First-principles data

With r²SCAN, calibrated, we obtain for IrSi64 (iridium silicide) [R-3m] (element: Ir) a δIS(¹⁹³Ir) of 0.01 mm/s. With r²SCAN+rVV10, at 300 K with vibrations, we obtain for ZrTiTe4 [P2/m] a phonon-corrected volume V at room temperature from the r2SCAN meta-GGA of 29.57 Å3/atom. Calculations on a single magnesium impurity atom in AlHf4N3 (aluminum hafnium nitride) [P6_3/mmc] with r²SCAN yield a ΔH_sol(Mg on Hf site) of -0.02 eV, an enthalpy of solution of Mg substituting for Hf at the solubility limit of -0.02 eV and a volume change per Mg atom substituting for Hf of -2.9 Å^3. With r²SCAN+rVV10, we obtain for the wolframite-type indium vanadate(010) surface [P2/c] an IP of 7.36 eV.